First-principles data

GGA-PBEsol run on NiSi2 (Fm-3m, No. 225), randomly placed F atoms on Si sites, 12.1 defects per 100 lattice sites, i.e. 18% of the Si sublattice (remark: the lattice partly rebuilt itself on relaxing; not fully relaxed) finished: N(E_F) = 0.26 states/(eV atom)
transition-state theory on ωB97M-V//r2SCAN+rVV10 run on hydroxylated m-HfO2(-111) surface bearing 2.3 terminal and 2.3 bridging OH plus 2.3 H2O per nm², reaction O-H* + ZnEt2 → O-ZnEt* + C2H6 (first ligand exchange), 1.31 nm² surface cell (remark: r2SCAN+rVV10 missed its lab check on barriers; other bonds change too) finished: log10[k(100 °C)/s⁻¹], starting from the adsorbed state = 5.7, log10[k(200 °C)/s⁻¹], starting from the adsorbed state = 7.4, log10[k(300 °C)/s⁻¹], starting from the adsorbed state = 8.5, log10[k(400 °C)/s⁻¹], starting from the adsorbed state = 9.3
LAK ΔSCF on r2SCAN geometries run on Ga-Zn-O in the amorphous phase (Ga:Zn at. ratio 5:1), O atom (of those within 4 Å) whose 1s level changes most at an O vacancy (charge 0) (remark: not checked against measurements; a learned potential made the glass; some sites include a lasting rearrangement of the glass) finished: average O 1s binding energy shift of the 7 O atoms coordinated by 3 Ga, with respect to the O average in the defect-free film = -0.23 eV, ΔBE(O 1s) vs. the defect-free film's O mean, avg. of the 3 sites bonded to 3 Ga + 1 Zn = -0.08 eV
r2SCAN+rVV10 run on SiO2(101) (α-cristobalite, 4.9 single silanols/nm²), band of the antisymmetric C-H stretch of CH3 bonded to Si (6 modes per cell) at the reacting site before the step O-SiMe3* + BCl3 → O-BCl2* + SiMe3Cl (earlier: SiMe3(NMe2) binds at O-H and loses NMe2 as HNMe2), cell area 1.6 nm² (remark: such values missed their lab check in r2SCAN+rVV10) finished: ω_harm (intensity-weighted mean) = 3094 cm⁻¹, anharmonic vibrational frequency in the Morse approximation = 2968 cm⁻¹, harmonic freq. (deuterated, H → D) = 2288 cm⁻¹